1. La<sub>2</sub>O<sub>2</sub>(O<sub>2</sub>) in C2/m, #12, holes: r2SCAN + SOC Seebeck coefficient S at T = 300 K and doping concentration 1e+18 cm⁻³ 735 μV K⁻¹, Seebeck coefficient S at T = 300 K and doping concentration 1e+19 cm⁻³ 537 μV K⁻¹, Seebeck coefficient S at T = 300 K and doping concentration 1e+20 cm⁻³ 343 μV K⁻¹, Seebeck coefficient S at T = 300 K and doping concentration 1e+21 cm⁻³ 170 μV K⁻¹
2. tetragonal lead tellurite, holes: HSE06 + SOC Seebeck coefficient S at T = 300 K and doping concentration 1e+18 cm⁻³ 674 μV K⁻¹, Seebeck coefficient S at T = 300 K and doping concentration 1e+19 cm⁻³ 476 μV K⁻¹, Seebeck coefficient S at T = 300 K and doping concentration 1e+20 cm⁻³ 282 μV K⁻¹, Seebeck coefficient S at T = 300 K and doping concentration 1e+21 cm⁻³ 113 μV K⁻¹
3. YInSeS in P-6m2, #187, conduction electrons: r2SCAN + SOC (remark: The undoped crystal's own electrons and holes change the coefficient by 10 μV/K or more up to 10¹⁸ per cm³ at 900 K, and the second set's often at heavier doping and lower temperature too. Those values hang on the gap, and on giving electrons and holes the same relaxation time. r2SCAN usually makes a gap too narrow. HSE06 gives these bands a gap of 1.16 eV) Seebeck coefficient S at T = 300 K and doping concentration 1e+18 cm⁻³ -444 μV K⁻¹, Seebeck coefficient S at T = 300 K and doping concentration 1e+19 cm⁻³ -257 μV K⁻¹, Seebeck coefficient S at T = 300 K and doping concentration 1e+20 cm⁻³ -134 μV K⁻¹, Seebeck coefficient S at T = 300 K and doping concentration 1e+21 cm⁻³ -74 μV K⁻¹
4. TmMgSn in I4/mmm, holes: r2SCAN + SOC (remark: The undoped crystal's own electrons and holes change the coefficient by 10 μV/K or more up to 10²⁰ per cm³ at 300 K, up to 10²¹ at 600 K and up to 10²¹ at 900 K, and the second set's often at heavier doping and lower temperature too. Those values hang on the overlap, and on giving electrons and holes the same relaxation time. r2SCAN can close a real gap. In the DFT code and without spin-orbit coupling, HSE06 gives these bands no gap) Seebeck coefficient S at T = 300 K and doping concentration 1e+18 cm⁻³ 5 μV K⁻¹, Seebeck coefficient S at T = 300 K and doping concentration 1e+19 cm⁻³ 5 μV K⁻¹, Seebeck coefficient S at T = 300 K and doping concentration 1e+20 cm⁻³ 5 μV K⁻¹, Seebeck coefficient S at T = 300 K and doping concentration 1e+21 cm⁻³ 3 μV K⁻¹
5. half-Heusler HoPtBi, holes: r2SCAN + SOC (remark: The undoped crystal's own electrons and holes change the coefficient by 10 μV/K or more up to 10¹⁹ per cm³ at 300 K, up to 10²⁰ at 600 K and up to 10²⁰ at 900 K, and the second set's often at heavier doping and lower temperature too. Those values, of which some even have their sign reversed, hang on the overlap, and on giving electrons and holes the same relaxation time. In the DFT code and without spin-orbit coupling, HSE06 gives these bands no gap) Seebeck coefficient S at T = 300 K and doping concentration 1e+18 cm⁻³ -62 μV K⁻¹, Seebeck coefficient S at T = 300 K and doping concentration 1e+19 cm⁻³ -46 μV K⁻¹, Seebeck coefficient S at T = 300 K and doping concentration 1e+20 cm⁻³ 43 μV K⁻¹
6. β-BaZr(PO<sub>4</sub>)<sub>2</sub>, conduction electrons: HSE06 + SOC Seebeck coefficient S at T = 300 K and doping concentration 1e+18 cm⁻³ -485 μV K⁻¹, Seebeck coefficient S at T = 300 K and doping concentration 1e+19 cm⁻³ -290 μV K⁻¹, Seebeck coefficient S at T = 300 K and doping concentration 1e+20 cm⁻³ -121 μV K⁻¹, Seebeck coefficient S at T = 300 K and doping concentration 1e+21 cm⁻³ -26 μV K⁻¹
7. La<sub>6</sub>MoO<sub>12</sub> in R-3, #148, conduction electrons: r2SCAN + SOC (remark: The electrons are so heavy that they may hop rather than move in bands, which the calculation assumes) Seebeck coefficient S at T = 300 K and doping concentration 1e+18 cm⁻³ -756 μV K⁻¹, Seebeck coefficient S at T = 300 K and doping concentration 1e+19 cm⁻³ -558 μV K⁻¹, Seebeck coefficient S at T = 300 K and doping concentration 1e+20 cm⁻³ -359 μV K⁻¹, Seebeck coefficient S at T = 300 K and doping concentration 1e+21 cm⁻³ -153 μV K⁻¹
8. BiTeO<sub>4</sub> in Cc, #9, holes: HSE06 + SOC Seebeck coefficient S at T = 300 K and doping concentration 1e+18 cm⁻³ 659 μV K⁻¹, Seebeck coefficient S at T = 300 K and doping concentration 1e+19 cm⁻³ 461 μV K⁻¹, Seebeck coefficient S at T = 300 K and doping concentration 1e+20 cm⁻³ 265 μV K⁻¹, Seebeck coefficient S at T = 300 K and doping concentration 1e+21 cm⁻³ 89 μV K⁻¹